Calculated properties

| Compound | Symmetry | System | observed | Functional | Remark | Maximum zone-center phonon frequency (no LO-TO splitting) [cm⁻¹] |
|---|---|---|---|---|---|---|
| rhombohedral graphite (C) | - | [11-20] axis strained uniaxially by -2% | unstrained C (diamond, Fd-3m): highest zone-centre phonon = 1332 cm⁻¹ (single crystal, Raman) | r2SCAN+rVV10 | without LO-TO splitting | 1655 |
| CuAl2PS2 | I-4m2 | - | - | DFT-r2SCAN | without LO-TO splitting | 470 |